compound, space group, system, measured, functional, remark, result
Al2NAs, R-3m, -, -, DFT-PBEsol, -, mean density of states in a window of roughly ±0.2 eV centred on EF 0.316 states/eV per atom
MgPd2Zn, "Fm-3m, No. 225", -, -, optB88-vdW, -, mean density of states in a window of roughly ±0.2 eV centred on EF 0.431 states/eV per atom; average Fermi velocity 7.186 10⁵ m/s
ZrNbMn2, "I4_1/amd, No. 141", "AFM, alternating (001) planes", -, DFT-r2SCAN, doubtful: it includes the strain energy of another functional's geometry, energy relative to the FM-initialized state 9.86 meV per Mn atom
Hf2NiSi2, "C2/m, No. 12", biaxially strained by +2.4% in the (001) plane, -, AM05, -, mean density of states in a window of roughly ±0.2 eV centred on EF 0.475 states/eV per atom
GaBN2, P-6m2, at 1 GPa, -, HSE06+D3, -, relative change in volume ΔV/V0 -4.785 %
Pd2Co3Ni2, R3m, -, -, SevenNet-0 (machine-learned potential), -, heat of formation 0.10 eV atom⁻¹
Ti2VSe6, "C2/m, No. 12", -, -, rev-vdW-DF2, -, Ti-site bond length averaged over the 8 nearest neighbours 2.763 Å
SrYAuS3, "Cmcm, No. 63", -, -, WC, doubtful: it includes the strain energy of another functional's geometry, heat of formation -1.63 eV atom⁻¹
Li8Hg, I4/mmm, -, -, PET-OMat-S (machine-learned potential), -, GH 8.02 GPa; VRH Young's modulus 20.87 GPa; C11 31.65 GPa; C12 5.75 GPa; C13 14.75 GPa; C33 23.54 GPa
TaNiGe, "Pnma, No. 62", -, -, DFT-PBEsol, -, R(589 nm) 47.89 %; n at 589 nm 3.542; extinction coefficient at 589 nm 2.561; n at 193 nm 2.094; extinction coefficient at 193 nm 2.174
Mg5ZnS2Te4, Cm, -, -, DFT-PBEsol, -, me* 0.19 m0
NbSe2, Pa-3, -, NbSe2 (P63/mmc): Debye temperature 210 K, GFN1-xTB (tight binding), -, transverse wave speed cT in a polycrystalline solid 1.817 km/s; Debye temperature from elastic wave velocities 226.2 K
V2Cr3Fe, "R-3m, No. 166", -, -, DFT-PBEsol, -, mean density of states in a window of roughly ±0.2 eV centred on EF 1.624 states/eV per atom
Ti4NbW3Cu4, "P-1, No. 2", at p = 2.5 GPa, -, DFT-r2SCAN, -, cell volume per atom 14.6 Å^3/atom
Nb7Cr, "I4/mmm, No. 139", -, -, DFT-PBEsol, -, a-axis lattice constant 4.550 Å; lattice parameter c 12.91 Å; mass per unit volume 8.723 g/cm³; average nearest-neighbor distance 2.771 Å
Hf2SSeTe2, "Pmm2, No. 25", at p = 0.5 GPa, -, DFT-PBEsol, -, cell volume per atom 27.1 Å^3/atom
Ba2P2O7, "C2/m, No. 12", -, -, DFT-r2SCAN, -, heat of formation -2.97 eV atom⁻¹
SrPb2SnTe3S, Pm, "+2% uniaxial strain along [100], other dimensions held", -, B3LYP, -, calculated minimum vertical band gap 1.815 eV
Li3AcBi2, P-3m1, -, -, DFT-r2SCAN, -, cell volume per atom 25.9 Å^3/atom
PtTe2, "P-3m1, No. 164", biaxially strained by +2% in the (0001) plane, -, OFR2, -, mean density of states in a window of roughly ±0.2 eV centred on EF 0.418 states/eV per atom; average Fermi velocity 5.139 10⁵ m/s; elastic strain energy 9.947 meV atom⁻¹; avg. in-plane stress (+ = tension) 3.203 GPa
PtCoNi2Si8, "R-3m, No. 166", at p = 6 GPa, -, MS-PBEl, -, mean density of states in a window of roughly ±0.4 eV centred on EF 0.192 states/eV per atom
Mn3Ag4In, I4/mmm, -, -, MACE-MPA-0 (machine-learned potential), not the ground state; without LO-TO splitting, highest-frequency Γ mode without LO–TO splitting 190 cm-1
LaLiCu2Ni2, "P-3m1, No. 164", -, -, DFT-r2SCAN, -, mean density of states in a window of roughly ±0.2 eV centred on EF 0.539 states/eV per atom
BaNiF6, "R-3m, No. 166", -, -, DFT-PBEsol, -, directionally averaged hole effective mass (harmonic mean) 4.935 m0
C4H12Br4CuN2, "C2/c, No. 15", at p = 6 GPa, -, HSE06+D3, -, d_max from N to its first coordination shell 1.031 Å; relative change in volume ΔV/V0 -20.87 %
Ti2Ag3, P4/nmm, -, -, DFT-PBEsol, -, mean density of states in a window of roughly ±0.2 eV centred on EF 0.527 states/eV per atom; spin polarisation near the Fermi level 5.90 %; max. atomic spin moment ms 0.411 Bohr magnetons; structural energy difference relative to the I4/mmm form -82.40 meV atom⁻¹
PbS, "Pm-3m, No. 221", at p = 1.5 GPa, -, DFT-r2SCAN, -, average Fermi velocity 4.178 10⁵ m/s
Al2Ga3As5, "Imm2, No. 44", -, "Al0.40Ga0.60As (alloy, F-43m): band gap 1.92 eV (film, 296 K, band-edge photoluminescence peak energy, composition by AES)", DFT-HSE06, -, calculated VBM–CBM gap 1.89 eV
Sc2Rh4ZnSn, "R-3m, No. 166", -, -, PET-OMat-S (machine-learned potential), -, C44 62.66 GPa; Hill-averaged Poisson ratio 0.300; isotropic aggregate VP 5.234 km/s; transverse wave speed cT in a polycrystalline solid 2.795 km/s; Debye temperature from elastic wave velocities 369.2 K
wolframite-type GaTaO4, -, "(010) in-plane biaxial strain of +2%, no out-of-plane cell relaxation", -, DFT-r2SCAN, doubtful: two programs disagree under PBEsol, elastic strain energy 13.44 meV atom⁻¹
Cd5Zn2S6Se, "R3m, No. 160", -3% uniaxial strain parallel to [0001], -, Stillinger-Weber (force field), -, elastic strain energy 7.735 meV atom⁻¹; uniaxial normal stress (compression negative) -3.475 GPa
Y2ZnSnO6, "C2/m, No. 12", -, -, SevenNet-l3i5+D3(BJ) (machine-learned potential), -, cell volume per atom 12.6 Å^3/atom